Calculated properties

| Formula | Space group | Theory | DOS near EF (about ±0.4 eV) [states/eV per atom] |
|---|---|---|---|
| tetragonal Y3Au2Ga | P4/mmm | DFT (PBEsol) | 0.662 |